Computed values

Crystal, Symmetry, System, Method, Remark, Result
V3PdCu, I4mm, "(110) surface, 6.4 Å film", PBEsol, -, work function 4.74 eV
Al2CO, "I-42d, #122", "nitrogen substitutional on oxygen (NO), 1/8 substitution", LDA, doubtful: it includes the strain energy of another functional's geometry, substitution energy 3.93 eV
Mg2CdS2Se, "Cmc21, #36", -, r2SCAN, -, harmonic average of the effective mass of holes over crystal directions 0.692 m_0; median energy of optical excitations 6.821 eV
Cu2GeS3, "Cmc21, #36", "indium substitutional on germanium (InGe), 1/6 substitution", SevenNet-l3i5 (machine-learned potential), -, substitution energy -0.36 eV
TiTa2Sb, "P42/mmc, #131", "molybdenum substitutional on titanium (MoTi), 1/8 substitution", MS-PBEl, -, density of states within about 0.4 eV of the Fermi energy 0.874 states/eV per atom
Sr3NiAl3Ge2, "P31m, #157", "neutral germanium-site vacancy (VGe), 27-atom supercell", r2SCAN, -, "avg. 1NN radial relaxation around the defect (+ outward, − inward) 0.022 angstrom; maximum atomic displacement in the host lattice 0.278 angstrom"
K2MgC2O6, R-3m, "Al substituting for C, 1 in 8", HSE06, -, substitution energy 1.19 eV
Zr3FeN, Cmcm, "Co substituting for Fe, 1 in 6", PBEsol, -, density of states within about 0.4 eV of the Fermi energy 0.775 states/eV per atom; degree of spin polarisation around E_F -0.35 %; total spin magnetic moment of the cell 0.142 Bohr magnetons
WReSeS3, -, free-standing 2D crystal, r2SCAN, -, mean NN distance 2.409 angstrom; thickness excluding van der Waals radii 3.263 angstrom; cell length a 3.182 angstrom; length of lattice vector b 5.626 angstrom; average nearest-neighbor distance around S (CN = 3) 2.402 angstrom; average nearest-neighbor distance around Se (CN = 3) 2.554 angstrom
Ta5W2(0001) surface, "R-3m, #166", film thickness 19.5 Å, r²SCAN+rVV10, -, density of states within about 0.2 eV of the Fermi energy 1.020 states/eV per atom
TiMo4, "R-3m, #166", -, r2SCAN, -, density of states within about 0.2 eV of the Fermi energy 0.498 states/eV per atom
ZrTaAlC, P63mc, -, LDA, doubtful: it includes the strain energy of another functional's geometry, enthalpy of formation -0.67 eV per atom